Simulation summary

AgO<sub>2</sub>Rb<sub>5</sub>Te in P4/mmm, #123; GW (G0W0 from PBE); calculated lowest direct band-gap energy E<sub>dir</sub>: 2.479 eV
Co<sub>4</sub>Nb<sub>5</sub>W in P4/mmm, #123, +1.5% uniaxial deformation along [001], cell otherwise fixed; optB86b-vdW; density of states within about 0.2 eV of the Fermi energy: 1.192 states/eV per atom
MoS<sub>4</sub>Ti in P-6m2, #187, biaxial ε<sub>∥</sub> = +1%, (0001) plane; rev-vdW-DF2; density of states within about 0.2 eV of the Fermi energy: 0.317 states/eV per atom; strain energy E<sub>s</sub>: 2.407 meV/atom; mean biaxial stress (tension positive): 2.288 GPa
VO2 in Fm-3m; r2SCAN; θ<sub>D</sub>^el: 694.5 K [experiment: VO2 (P21/c): Debye temperature = 750 K]